Simulation summary

Ge4SnC3 [P3m1], +0.5% biaxial strain in the (0001) plane / GFN1-xTB (tight binding) / mean density of states in a window of roughly ±0.2 eV centred on E_F: 0.129 states/eV per atom / E_strained − E_unstrained: 0.464 meV/atom / average of the two in-plane principal stresses (tension taken as positive): 1.025 GPa